Fe2Ni5 (space group C2/c) by DFT-HSE06 (remark: doubtful: it includes the strain energy of another functional's geometry) => formation energy -0.14 eV per atom